Simulation summary

Calculations on Al5Cu2Y [Immm] with r²SCAN (remark: the crystal is unstable) yield an energy given off on taking up solid Mg of 0.19 eV per Mg atom.